Calculated properties

| compound | symmetry | method | result |
|---|---|---|---|
| thorium monoarsenide (ThAs) | Fm-3m | r2SCAN+rVV10 | net magnetic moment 0.00 μB per atom |
| NaInO2 | R-3m | r2SCAN meta-GGA | mean electron effective mass 0.31 electron masses |
| Cs2AgLuBr6 | Fm-3m | HSE06 hybrid DFT | calculated least direct gap 4.84 eV |
| cesium metazirconate (Cs2ZrO3) | Cmcm | HSE06 hybrid DFT | calculated band gap 5.41 eV |